DFT results

In1 Pd1 Zn1 Zr1 (F-43m, #216); r2SCAN; elastic modulus c11: 147 GPa; elastic modulus c12: 119 GPa; elastic modulus c44: 66.1 GPa
Cr6 La1 S8 (R-3, #148); r2SCAN; elastic modulus c11: 105 GPa; elastic modulus c12: 30.7 GPa; elastic modulus c13: 47.0 GPa; elastic modulus c33: 167 GPa; elastic modulus c44: 38.5 GPa; elastic modulus c14: 10.0 GPa
orthorhombic zinc tin nitride (Pna21, #33); r2SCAN; elastic modulus c44: 62.1 GPa; elastic modulus c55: 59.4 GPa; elastic modulus c66: 69.9 GPa
Al5 Au2 La1 (Immm, #71); r2SCAN; elastic modulus c44: 47.0 GPa; elastic modulus c55: 51.2 GPa; elastic modulus c66: 59.3 GPa
Cu4 In1 Mn1 (F-43m, #216); r2SCAN; elastic modulus c11: 180 GPa; elastic modulus c12: 98.6 GPa; elastic modulus c44: 58.4 GPa
Cu4 Ni1 S7 Si2 (P1, #1); r2SCAN; elastic modulus c24: -12.9 GPa; elastic modulus c25: -3.2 GPa; elastic modulus c26: -3.4 GPa; elastic modulus c34: 12.7 GPa; elastic modulus c35: 0.0 GPa; elastic modulus c36: 3.9 GPa
Bi6 Mg1 O15 P2 (C2, #5); r2SCAN; elastic modulus c11: 102 GPa; elastic modulus c12: 27.5 GPa; elastic modulus c13: 35.9 GPa; elastic modulus c22: 107 GPa; elastic modulus c23: 28.1 GPa; elastic modulus c33: 110 GPa
Ir2 Mg1 Sc1 (Fm-3m, #225); r2SCAN; elastic modulus c11: 257 GPa; elastic modulus c12: 125 GPa; elastic modulus c44: 93.3 GPa
Nb1 Si1 Y1 (P4/nmm, #129); r2SCAN; elastic modulus c11: 154 GPa; elastic modulus c12: 124 GPa; elastic modulus c13: 55.4 GPa; elastic modulus c33: 186 GPa; elastic modulus c44: 71.6 GPa; elastic modulus c66: 105 GPa
Al1 Mg3 Mo5 Na1 O20 (P-1, #2); r2SCAN; elastic modulus c11: 163 GPa; elastic modulus c12: 41.3 GPa; elastic modulus c13: 30.3 GPa; elastic modulus c22: 143 GPa; elastic modulus c23: 36.4 GPa; elastic modulus c33: 113 GPa
Ir9 V2 Zn1 (P4/mmm, #123); r2SCAN; elastic modulus c11: 493 GPa; elastic modulus c12: 239 GPa; elastic modulus c13: 242 GPa; elastic modulus c33: 473 GPa; elastic modulus c44: 204 GPa; elastic modulus c66: 234 GPa
Cu1 F1 O2 Sr2 (R-3m, #166); r2SCAN; elastic modulus c11: 95.2 GPa; elastic modulus c12: 63.1 GPa; elastic modulus c13: 45.5 GPa; elastic modulus c33: 63.5 GPa; elastic modulus c44: 18.0 GPa; elastic modulus c14: -2.0 GPa